With HSE06, we obtain for Co2Cu5 in Immm, orthorhombic a calculated band gap of 0.00 eV.
Calculations on a (100)-oriented CrMnSb2O8 surface in Cmmm, orthorhombic (9.6 Å thick layer) with HSE12s (remark: not the ground state) yield a calculated band gap of 0.00 eV.
Calculations on a (10-10)-oriented Ru5Ir surface in P-62m, hexagonal (16.2 Å thick layer) with PBEsol yield a calculated band gap of 0.00 eV.
Calculations on a (111)-cut slab of Ir6Al2B (thickness ≈ 9 Å, indices referred to the ordered cell) with HSEsol yield a calculated band gap of 0.00 eV.
With HSE06, we obtain for PbSnTe2 in R3m, rhombohedral a calculated band gap of 0.70 eV.
With HISS, we obtain for a (100)-oriented ZnAl surface in P4/nmm, tetragonal (7.0 Å thick layer) a calculated band gap of 0.00 eV.
Calculations on Ta4NbC4 in I4/m, tetragonal with rMS-RPBEl yield a calculated band gap of 0.00 eV.
With HSE06, we obtain for a (100) film of K2NaNbSe4 (about 12 Å thick (on the ordered crystal's own axes), with S for the outermost Se) a calculated band gap of 2.62 eV.
Calculations on the (11-20) surface of CsYSnCl6 in P312 (14.3 Å film) with HSE06 yield a calculated band gap of 4.61 eV.
With r2SCAN, we obtain for a (010)-oriented Au3GeSb surface in P-1, triclinic (6.2 Å thick layer) a calculated band gap of 0.00 eV.
Calculations on the (110) surface of W2MoCo3 in Pmm2 (8.5 Å film) with AM05 yield a calculated band gap of 0.00 eV.
With HISS, we obtain for the (11-20) surface of CuO2Br in R-3m (9.4 Å film) a calculated band gap of 0.00 eV.
Calculations on the (001) surface of MgTl2Cl4 in C2/m (15.1 Å film) with HSE06 yield a calculated band gap of 4.45 eV.
Calculations on NbV3Ir4 in I4/mmm with PBEsol yield a calculated band gap of 0.00 eV.
With r2SCAN+D3(BJ)-ATM, we obtain for Y3CuZn2 in P4/mmm, tetragonal a calculated band gap of 0.00 eV.
With HSEsol, we obtain for the (100) surface of Ti4Nb2CN5 in C2/m (9.1 Å film) a calculated band gap of 0.00 eV.
With PBEsol, we obtain for a (10-11)-oriented Ca4Au2Ge surface in R-3m, rhombohedral (4.3 Å thick layer) a calculated band gap of 0.00 eV.
With PBEsol, we obtain for a (11-20)-oriented BaPtAl2 surface in R3m, rhombohedral (6.5 Å thick layer) a calculated band gap of 0.00 eV.
Calculations on CuHg2BSe4 in C2, monoclinic with M05 yield a calculated band gap of 1.79 eV.
Calculations on the (11-20) surface of Zr2N2Te in P63/mmc (3.7 Å film) with HSE06 yield a calculated band gap of 1.60 eV.
Calculations on a (010)-oriented CuAlSSe surface in Cc, monoclinic (7.6 Å thick layer) with HISS yield a calculated band gap of 3.36 eV.
Calculations on a (110)-cut slab of TiRhAs (film thickness ~8 Å, plane indexed on the ordered lattice, P replacing the outermost As atoms) with HSE03 yield a calculated band gap of 0.39 eV.
Calculations on a (101)-oriented ordered NbW0.8Mo0.2 surface in P4/mmm, tetragonal (9.4 Å thick layer) with HISS yield a calculated band gap of 0.00 eV.
Calculations on the (100) surface of Rb2PdH4 in I4/mmm (9.0 Å film) with HSE06 yield a calculated band gap of 3.69 eV.